Computed values

With HSE06, we obtain for near-interface Sn_Ga plus H in an a-Al2O3/a-InGaZnO4 stack (6.9 Å into the amorphous InGaZnO4 from interface 1) (remark: one site in one model; includes a wider rearrangement of the stack; not checked against measurements) a binding energy of H relative to interstitial H at 4.7 Å into the amorphous InGaZnO4, positive for bound, EF at the a-InGaZnO4 VBM of 0.06 eV, an EB, positive when bound, relative to interstitial H 4.7 Å deep in amorphous InGaZnO4, EF at the centre of the amorphous InGaZnO4 gap of 0.06 eV and a binding energy relative to interstitial H 4.7 Å into amorphous InGaZnO4, bound positive, Fermi level at the amorphous InGaZnO4 conduction band edge of 0.06 eV.